## YAu3 (No. 59), Zn incorporated on the Au sublattice (Zn_Au) (site 1 of 2), substitution level 1/24
r²SCAN results
lattice parameter a: 4.997 Å
unit cell dimension b: 6.234 Å
c-axis lattice parameter: 5.085 Å
mean dopant-site bond length (CN = 12): 3.022 Å
lattice volume change on a per-atom basis: -0.190 %